Simulation summary

With r²SCAN+U, we obtain for Rb2FeAuF6 (I4/m, No. 87) a computed E_gap of 2.03 eV.
Calculations on Ba3Pt3F16 (P-1) with DFT (r2SCAN) yield a crystal density of 6.38 g cm⁻³, a signed distance to the hull of all other phases (positive above) of 46 meV atom⁻¹ and a cohesive energy E_c of 4.36 eV per atom.
Calculations on Ag2TeS (P21/c, No. 14) with DFT-PBE yield a net spin moment of 0.00 μB/atom.
Calculations on RbAgPo (Pnma, No. 62) with r²SCAN+rVV10 yield an elastic shear modulus of 15.8 GPa and a modulus of elasticity of 40.4 GPa.